DFT results

| crystal | space group | system | theory | remark | ionization energy [eV] |
|---|---|---|---|---|---|
| BiSbSeTe2 | R3m | nanosheet, 3 layers | HSE | doubtful | 5.7 |
| FrSnAs | P63mc | (10-10) surface, 3.7 Å film | GGA-PBEsol | - | 3.6 |
| Pb2HfRuO6 | I4/m | (100) surface, 5.6 Å film | GGA-PBEsol | - | 4.6 |
| Bi3SbS6 | - | (110) film, about 8 Å thick (on the ordered crystal's own axes), with Te for the outermost S | HSEsol | - | 5.4 |